Ga<sub>5</sub>Rh<sub>2</sub>Co<sub>2</sub>Li<sub>2</sub> [R-3m]
functional: r2SCAN+DMFT at 600 K with a fixed double counting, paramagnetic
paramagnetic DMFT band gap: 0.0 eV
mass enhancement m*/m from DFT+DMFT: 1.28
γ<sub>DMFT</sub> per f.u.: 14.8 mJ/(mol K²)
largest instantaneous local magnetic moment along one axis from DMFT: 1.40 Bohr magnetons
largest persistent on-site moment along one axis in the paramagnetic DMFT solution: 0.20 Bohr magnetons

Mn4Al11 [P-1], double counting: fixed, bands: r2scan, kelvin: 600
functional: r2SCAN+DMFT at 600 K with a fixed double counting, paramagnetic
paramagnetic DMFT band gap: 0.0 eV
largest persistent on-site moment along one axis in the paramagnetic DMFT solution: 1.14 Bohr magnetons
largest instantaneous local magnetic moment along one axis from DMFT: 2.18 Bohr magnetons

Ti2O3 [Ia-3], double counting: following, bands: r2scan, kelvin: 600
functional: r2SCAN+DMFT at 600 K, paramagnetic
paramagnetic DMFT band gap: 0.0 eV
largest persistent on-site moment along one axis in the paramagnetic DMFT solution: 0.82 Bohr magnetons
largest instantaneous local magnetic moment along one axis from DMFT: 1.33 Bohr magnetons
experiment: Ti2O3 (corundum, R-3c): band gap 0.2 eV (298 K)

Ni<sub>9</sub>ZrHf<sub>2</sub> [P6<sub>3</sub>/mmc], double counting: fixed, bands: pbesol, kelvin: 600
functional: PBEsol+DMFT at 600 K with a fixed double counting, paramagnetic
paramagnetic DMFT band gap: 0.0 eV
mass enhancement m*/m from DFT+DMFT: 1.19
γ<sub>DMFT</sub> per f.u.: 10.8 mJ/(mol K²)
largest persistent on-site moment along one axis in the paramagnetic DMFT solution: 0.03 Bohr magnetons
largest instantaneous local magnetic moment along one axis from DMFT: 1.02 Bohr magnetons

Al<sub>2</sub>MgCu<sub>3</sub>O<sub>6</sub> [C2/m], double counting: following, bands: pbesol, kelvin: 600
functional: PBEsol+DMFT at 600 K, paramagnetic
paramagnetic DMFT band gap: 0.0 eV
mass enhancement m*/m from DFT+DMFT: 1.81
γ<sub>DMFT</sub> per f.u.: 11.9 mJ/(mol K²)
largest persistent on-site moment along one axis in the paramagnetic DMFT solution: 0.24 Bohr magnetons
largest instantaneous local magnetic moment along one axis from DMFT: 0.72 Bohr magnetons

YFeRhSi2 [P4/nmm], double counting: fixed, bands: pbesol, kelvin: 600
functional: PBEsol+DMFT at 600 K with a fixed double counting, paramagnetic
paramagnetic DMFT band gap: 0.0 eV
mass enhancement m*/m from DFT+DMFT: 1.60
γ<sub>DMFT</sub> per f.u.: 13.4 mJ/(mol K²)
largest persistent on-site moment along one axis in the paramagnetic DMFT solution: 0.80 Bohr magnetons
largest instantaneous local magnetic moment along one axis from DMFT: 1.90 Bohr magnetons

Al<sub>5</sub>Co<sub>2</sub>Cu<sub>6</sub>Se<sub>12</sub> [P-4m2], double counting: fixed, bands: pbesol, kelvin: 600
functional: PBEsol+DMFT at 600 K with a fixed double counting, paramagnetic
paramagnetic DMFT band gap: 0.0 eV
mass enhancement m*/m from DFT+DMFT: 1.79
γ<sub>DMFT</sub> per f.u.: 27.4 mJ/(mol K²)
largest persistent on-site moment along one axis in the paramagnetic DMFT solution: 0.59 Bohr magnetons
largest instantaneous local magnetic moment along one axis from DMFT: 1.57 Bohr magnetons

Ru<sub>2</sub>Ge [Pnma]
functional: PBEsol+DMFT at 600 K with a fixed double counting, paramagnetic
paramagnetic DMFT band gap: 0.0 eV
mass enhancement m*/m from DFT+DMFT: 1.19
γ<sub>DMFT</sub> per f.u.: 8.4 mJ/(mol K²)
largest instantaneous local magnetic moment along one axis from DMFT: 1.53 Bohr magnetons
largest persistent on-site moment along one axis in the paramagnetic DMFT solution: 0.13 Bohr magnetons